{"formula": "wurtsalt ZrZnN₂", "xc": "QSGW", "computed band gap [eV]": 3.69}
{"formula": "Cu₂Y₂O₅", "sg": "Pmmn", "xc": "r2SCAN+U", "computed band gap [eV]": 1.24}
{"formula": "SnMg₂GeP₄", "sg": "Pc", "xc": "HSE06", "computed band gap [eV]": 2.15}
{"formula": "NbIn₂O₅", "sg": "Pc", "xc": "r²SCAN", "computed band gap [eV]": 1.08}
{"formula": "Co₂FeLi", "sg": "P4/mmm", "xc": "r²SCAN", "computed band gap [eV]": 0.00}
{"formula": "Al₂BeGeO₆", "sg": "Pnma", "case": "NM calculation", "xc": "HSE06", "computed band gap [eV]": 6.24}
{"formula": "Ruddlesden-Popper ZrBa₂O₄", "xc": "HSE06", "computed band gap [eV]": 4.61}
{"formula": "NbTeF2", "sg": "P21/m", "xc": "r2SCAN+rVV10", "computed band gap [eV]": 0.00}
{"formula": "CoMn₂Y", "sg": "Pnma", "xc": "r²SCAN", "computed band gap [eV]": 0.00}
{"formula": "HgCu₂O₄", "sg": "P1̄", "case": "NM calculation", "xc": "r2SCAN+rVV10", "computed band gap [eV]": 0.13}
{"formula": "BaAl2I8", "sg": "P-4n2", "xc": "HSE06", "computed band gap [eV]": 4.39}
{"formula": "V₃O₄", "sg": "I4/mmm", "xc": "r²SCAN", "computed band gap [eV]": 0.00}
{"formula": "WHf₂O₇", "sg": "P1", "xc": "r2SCAN+rVV10", "computed band gap [eV]": 1.99}
{"formula": "ScSe₂", "sg": "C2/m", "xc": "r²SCAN", "computed band gap [eV]": 0.42}
{"formula": "CrAlCuO₄", "sg": "Imma", "xc": "r2SCAN+U", "computed band gap [eV]": 0.75}
{"formula": "GeSeS", "sg": "I2₁2₁2₁", "xc": "HSE06", "computed band gap [eV]": 2.72}
{"formula": "VTiO₃", "sg": "R3̄", "xc": "r2SCAN+U", "computed band gap [eV]": 1.04}
{"formula": "Cu₂NiZr", "sg": "Cm", "xc": "PBEsol", "computed band gap [eV]": 0.00}
{"formula": "Ag2CdGeTe2Se2", "sg": "C2", "xc": "HSE06 with spin-orbit coupling", "computed band gap [eV]": 0.63}
{"formula": "FeRuO4", "sg": "I41md", "xc": "r2SCAN+U", "computed band gap [eV]": 0.33}
{"formula": "TaGd₂O₅", "sg": "Cm", "xc": "r²SCAN", "computed band gap [eV]": 1.21}
{"formula": "In₄CaNa₁₅O₉F₁₁", "sg": "Pm", "xc": "HSE06", "computed band gap [eV]": 1.52}
{"formula": "BeSi₂O₅", "sg": "Ccc2", "xc": "HSE06", "computed band gap [eV]": 7.70}
{"formula": "CuLuTe₂", "sg": "R3̄m", "xc": "HSE06", "computed band gap [eV]": 1.08}